{"compound": "Al(N(CH3)2)2(acac) adsorbed on Al-terminated Ni2Al3(10-11)", "system": "acac: acetylacetonate", "method": "detailed balance with unit sticking on RPBE//rev-vdW-DF2", "remark": "the same calculation in rev-vdW-DF2 missed its lab check on binding energies", "log10(k_des/s⁻¹) at 200 °C": 9.4, "log10(k_des/s⁻¹) at 300 °C": 11.6, "log10(k_des/s⁻¹) at 400 °C": 13.0}